Simulation summary

Calculations on Hg4SeTe2S (Aem2) with PBE+D3 yield a ΔE_f of -0.13 eV per atom.
Calculations on monoclinic ordered Zr0.5Ti0.5O2 (Pc) (+1.8% shear strain between [001] and [010]) with SevenNet-l3i5 (machine-learned potential) yield a strain energy of 0.734 meV per atom and a shear stress σ_s of 1.165 GPa.